First-principles data

Ge2PdPt3 (Pmc21, orthorhombic) | EV93 | DOS near EF (about ±0.4 eV) 0.199 states/eV per atom
Sr2MnBiO6 (C2/m) | r2SCAN meta-GGA | average volume per atom 13.2 A^3/atom
Ru6Si5Zn (C2/m, monoclinic), neutral vacant silicon site (Vac_Si) (site 2 of 3), 24-atom host supercell, chemical potentials taken from the elemental phases | BEEF-vdW (remark: doubtful: it includes the strain energy of another functional's geometry) | ΔEf 2.54 eV
Ba3GaO5 (I4/mcm, tetragonal), neutral vacant barium site (Vac_Ba) (8-fold site), 36-atom host supercell, chemical potentials taken from the elemental phases | r2SCAN+rVV10 | ΔEf 9.56 eV
SnGe2 (I41/amd) | N12 | DOS near EF (about ±0.2 eV) 0.077 states/eV per atom
211 MAX phase AlCTa2, (10-10) face, d_slab = 5.3 Å | r2SCAN+SOC | vacuum work function 4.36 eV
Ca3Pd2Sn3 (C2/m, monoclinic) | PET-OMAD-S (machine-learned potential) | Hill shear modulus 27.28 GPa | Young's modulus (Voigt–Reuss–Hill average) 69.50 GPa | Poisson's ratio from the Hill-averaged bulk and shear moduli 0.274 | longitudinal wave velocity of the polycrystalline aggregate 3.847 km/s | polycrystalline shear wave velocity 2.148 km/s | Debye temperature ΘD from the average sound velocity 246.2 K
FeO2Pt (R-3m, rhombohedral), (11-20) face, d_slab = 8.3 Å | r2SCAN meta-GGA | spin polarisation near the Fermi level 15.43 % | highest spin magnetic moment among all atomic sites 3.946 μ_B
Al2AuMg8 (Immm, orthorhombic), (0 0 1) face, d_slab = 14.3 Å | rev-vdW-DF2 (remark: doubtful) | DOS near EF (about ±0.2 eV) 0.389 states/eV per atom
HfPtSr (P4/nmm, tetragonal) | r2SCAN meta-GGA | a-axis lattice constant 4.693 Å | c-axis lattice parameter 7.395 Å
CuIr2MgSc4 (R-3m, rhombohedral), neutral copper antisite on the magnesium site (Cu_Mg), 32 atoms per supercell | r2SCAN meta-GGA | average nearest-neighbor outward relaxation at the defect site -0.035 Å | maximum change in position of a host atom 0.085 Å
ordered Rb0.5K0.5C (Pnma, orthorhombic), (0 1 0) face, d_slab = 11.4 Å | HSE06 hybrid DFT | calculated bandgap 3.58 eV
Co2FeZr (C2/m, monoclinic) | r2SCAN meta-GGA | a-axis lattice constant 8.563 Å | b-axis length 4.944 Å | c-axis lattice parameter 8.254 Å
Ga2Ir2MgSc, (11-20)-oriented film, ~9 Å thick, outermost Ga replaced by In | r2SCAN meta-GGA (remark: doubtful) | DOS near EF (about ±0.2 eV) 0.340 states/eV per atom
SnTiZr (I4/mmm, tetragonal) | r2SCAN meta-GGA (remark: doubtful; without LO-TO splitting) | top zone-centre optical mode 246 cm^-1
V7Pt (Im-3m), Al substituting for Pt, 1 in 4 | r2SCAN meta-GGA | energy of substitution 1.32 eV